Computed values

At the r2SCAN meta-GGA level, the (11-20) surface plane of hexagonal CaLaPt4In2 (P-6m2) (6.9 Å film) shows an average distance from each atom to its closest neighbor of 2.770 angstrom, a geometric slab thickness excluding atomic radii of 4.784 angstrom and a minimum atomic pair distance r_min of 2.697 angstrom.

According to r2SCAN meta-GGA, the (110) surface plane of tetragonal MoAl4 (I4/m) (9.3 Å film) has an average distance from each atom to its closest neighbor of 2.673 angstrom, a geometric slab thickness excluding atomic radii of 8.111 angstrom and a minimum atomic pair distance r_min of 2.623 angstrom.

At the r2SCAN meta-GGA level, the (001) surface plane of orthorhombic TaPt (Pmma) (5.0 Å film) shows an average distance from each atom to its closest neighbor of 2.728 angstrom, a geometric slab thickness excluding atomic radii of 2.842 angstrom and a minimum atomic pair distance r_min of 2.728 angstrom.

According to DFT (PBEsol), the (111) surface plane of Cu3Au-type PtNi3 (8.3 Å film) has an average distance from each atom to its closest neighbor of 2.504 angstrom, a geometric slab thickness excluding atomic radii of 6.255 angstrom and a minimum atomic pair distance r_min of 2.487 angstrom.